Computed values

antifluorite Rb2O (Fm-3m) was studied in optB86b-vdW, where its calculated band-gap energy equals 1.3 eV.
P$_2$S$_6$Ti (R3, no. 146) was studied in rVV10, where its calculated direct gap E$_g$,dir equals 1.288 eV.
the MoTa$_2$Ti$_6$ (11$\bar{2}$0) surface (P$\bar{3}$, no. 147) (15.7 Å film) was studied in HSE, where its D(E) averaged from about 0.2 eV below to about 0.2 eV above E$_F$ equals 0.654 states/eV per atom.
Gd substituting for Sr in infinite-layer SrCuO2 (P4/mmm) (1 in 8) was studied in GGA-PBEsol, where its D(E) averaged from about 0.4 eV below to about 0.4 eV above E$_F$ equals 0.160 states/eV per atom, its spin polarization near the Fermi level equals 0.48 %, its total magnetic moment per cell equals 6.997 μ_B and its maximum local spin moment equals 6.877 μ_B.
A two-dimensional crystal of S$_3$SeSn$_2$ (Cm, no. 8) (1 layer) was studied in PET-MAD-S 1.6+D3(BJ) (machine-learned potential), where its heat of formation equals -0.5 eV per atom.
Within r²SCAN+D3(BJ), AuBr$_6$Cs$_2$Cu (I4/mmm, no. 139) is found to have a calculated largest E$_g$ near the Fermi energy of 1.641 eV and a calculated E$_{LUMO}$ − E$_{HOMO}$ of 0.531 eV.
the brannerite-type O$_6$Ti$_2$U (010) surface (7.5 Å film) was studied in GGA-PBEsol (remark: doubtful), where its WF equals 3.8 eV.
Within HSE, the Ga$_2$Pd$_2$PtRh (110) surface (Pmc2$_1$, no. 26) (3.6 Å film) (remark: doubtful: it includes the strain energy of another functional's geometry) is found to have a surface energy of 1.8 J/m2.
the C$_4$Hf$_2$SiZr (11$\bar{2}$0) surface (P3m1, no. 156) (7.0 Å film) was studied in HSE, where its surface energy equals 1.7 J/m2.
Within HSE, MnSnS4 (P2/m) (remark: doubtful: it includes the strain energy of another functional's geometry) is found to have a heat of formation of -0.4 eV per atom.
Within MS-PBEl, Ge substituting for Al (site 1 of 3) in Al$_5$In (P4/mmm, no. 123) (1 in 20) is found to have a D(E) averaged from about 0.4 eV below to about 0.4 eV above E$_F$ of 0.416 states/eV per atom.
Within evGW0@r²SCAN, ordered MgS0.2Te0.6Se0.2 (#8) is found to have a calculated band-gap energy of 3.5 eV.
Within GGA-PBEsol, a neutral Al vacancy (next to 6 Al, 4 Ti and 2 Zr) in ZrTi2Al5 (C2/m) (32-atom cell, from the pure elements) (remark: doubtful: it relaxed to a cell whose proportions differ from the given one's by over 8%) is found to have a defect formation enthalpy ΔH$_f$ of 2.6 eV.
Within r²SCAN, the Cd$_4$HgS$_4$Se (010) surface (Imm2, no. 44) (4.2 Å film) is found to have a surface energy of 0.3 J/m2.
The (100) surface of GdAu2Si2 (I4/mmm) (6.3 Å film) was studied in PET-OMat-S (machine-learned potential), where its surface energy equals 1.5 J/m2.
Within DFT-LDA, a (110) film of MoP (about 8 Å thick) is found to have a D(E) averaged from about 0.2 eV below to about 0.2 eV above E$_F$ of 0.819 states/eV per atom.
Within r²SCAN+D3(BJ), Li2HOCl (P4mm) is found to have a lattice constant a of 3.873 Å.
Within PET-MAD-S 1.6 (machine-learned potential), a neutral missing Y atom in Al$_3$GaY$_2$Zn$_4$ (P$\bar{4}$m2, no. 115) (30-atom cell, from the pure elements) is found to have a defect formation enthalpy ΔH$_f$ of 3.6 eV.
Within GGA-PBEsol, a neutral Te-on-Hg antisite (site 2 of 5) in CdHg5STe5 (Cm) (36-atom cell, from the pure elements) is found to have a defect formation enthalpy ΔH$_f$ of 1.6 eV.
Within GGA-PBEsol, the MgSiSr (100) surface (Pnma, no. 62) (7.7 Å film) (remark: doubtful: the gap is so narrow that the bands may be crossed or inverted) is found to have a calculated band-gap energy of 0.1 eV.
the CeO (001) surface (Fm$\bar{3}$m, no. 225) (12.3 Å film) was studied in r²SCAN, where its mean nearest-neighbor separation equals 2.446 Å, its film thickness (nucleus to nucleus) equals 10.07 Å and its minimum atomic pair distance r$_{min}$ equals 2.389 Å.
BCuSSe (Cc, no. 9) was studied in r²SCAN, where its electron effective mass equals 0.43 m_0.
Br substituting for Se in Ag$_2$CdS$_2$Se$_2$Sn (C2, no. 5) (1 in 8) was studied in GGA-PBEsol, where its calculated largest E$_g$ near the Fermi energy equals 0.245 eV and its calculated E$_{LUMO}$ − E$_{HOMO}$ equals 0.000 eV.
A (11-20) film of BaGeAs (about 9 Å thick, with Sb for the outermost As) was studied in HSE, where its calculated band-gap energy equals 0.0 eV.